Calculated properties

PET-OMat-S (machine-learned potential) gives Co1 Cu1 Ni2 in P-6m2 a bulk elastic modulus of 181 GPa.
MACE-MPA-0 (machine-learned potential) gives Ge3 Ni2 Pt2 Si1 in Pm a bulk elastic modulus of 134 GPa.
PET-OMat-S (machine-learned potential) predicts that BaMoS3 in P63/mmc has a bulk elastic modulus of 49 GPa.
PET-OMat-S (machine-learned potential) gives Lu1 Mo4 Nb1 in F-43m a bulk elastic modulus of 186 GPa.
PET-OMat-S (machine-learned potential) gives WTiIr2Co4 in Amm2 a bulk elastic modulus of 247 GPa.
PBE gives Al1 In2 P3 in I-4m2 (on the lattice of In2AlAs3) a bulk elastic modulus of 37 GPa.
LDA gives Ag3 Sb1 in Pmm2 a bulk elastic modulus of 109 GPa.
PET-MAD-S 1.6 (machine-learned potential) predicts that Sb2 W3 Zr3 in R32 has a bulk elastic modulus of 151 GPa.
MACE-MPA-0 (machine-learned potential) predicts that K1 Na1 Nb1 O6 Ta1 in R3 has a bulk elastic modulus of 65 GPa.
PBE gives N8 Si3 Zr3 in P-6 a bulk elastic modulus of 141 GPa.
PET-OMAD-S (machine-learned potential) predicts that Cd1 S2 Zn1 in P-4m2 (on the lattice of CdZnSe2) has a bulk elastic modulus of 34 GPa.
PET-OMat-S (machine-learned potential) gives TaMnRhAl in F-43m (on the lattice of TaMnCoAl) a bulk elastic modulus of 294 GPa.
PET-OMAD-S (machine-learned potential) gives TaNbP2 in P-6m2 a bulk elastic modulus of 186 GPa.
GFN1-xTB (tight binding) predicts that CoIrNi2Si4 in Pm has a bulk elastic modulus of 128 GPa.
PBEsol predicts that Ag2 Cs2 Se4 Ti1 in P42/mcm has a bulk elastic modulus of 26 GPa.
LDA gives Cd1 Se2 Zn1 in P-4m2 a bulk elastic modulus of 65 GPa.
PET-MAD-S 1.6 (machine-learned potential) predicts that lanthanum monotelluride in Fm-3m (on the lattice of YTe) has a bulk elastic modulus of 101 GPa. As measured, unstrained LaTe (Fm-3m) has a bulk modulus of 60.6 GPa.
PET-OMat-S (machine-learned potential) gives Ti4ZnSnC2 in P-6m2 a bulk elastic modulus of 122 GPa.
PBE predicts that pyrite-type nickel diarsenide has a bulk elastic modulus of 115 GPa.
PET-OMat-S (machine-learned potential) predicts that Ni1 Si4 Zr3 in Pm has a bulk elastic modulus of 117 GPa.
SevenNet-l3i5 (machine-learned potential) gives Nb1 Sb2 Ta1 in Imm2 (remark: doubtful: it relaxed to a cell whose proportions differ from the given one's by over 8%) a bulk elastic modulus of 126 GPa.
SevenNet-0 (machine-learned potential) predicts that MnFeNi6 in P4/mmm has a bulk elastic modulus of 163 GPa.
SevenNet-l3i5 (machine-learned potential) predicts that indium phosphide in P-6m2 has a bulk elastic modulus of 53 GPa. Measurements on InP (cubic, F-43m) find a bulk modulus of 71 GPa.
PET-OMat-S (machine-learned potential) predicts that Cd1 Cu6 Li1 in P4/mmm has a bulk elastic modulus of 102 GPa.
SevenNet-0 (machine-learned potential) predicts that Cu1 Nd2 S4 in I4/mmm has a bulk elastic modulus of 95 GPa.
MACE-MPA-0 (machine-learned potential) gives Ni1 Si4 V1 in R-3m a bulk elastic modulus of 110 GPa.
revTPSS predicts that CsCl-type NiGa has a bulk elastic modulus of 183 GPa.
SevenNet-l3i5 (machine-learned potential) predicts that Co5 Fe2 Mn1 Pd4 in Pmm2 has a bulk elastic modulus of 179 GPa.
CHGNet 0.3.0 (machine-learned potential) predicts that thortveitite (scandium disilicate) in C2/m has a bulk elastic modulus of 144 GPa.
MACE-MPA-0 (machine-learned potential) gives MnNiAs2 in P-3m1 (remark: not the ground state; doubtful: it relaxed to a cell whose proportions differ from the given one's by over 8%) a bulk elastic modulus of 98 GPa.
PBE+D3(BJ) gives Ga1 In1 S2 in R3m a bulk elastic modulus of 32 GPa.
PBE+D3(BJ)-ATM gives ilmenite-type sodium niobate a bulk elastic modulus of 84 GPa. Measurements on NaNbO3 (Pbcm) find a bulk modulus of 157.5 GPa (298 K).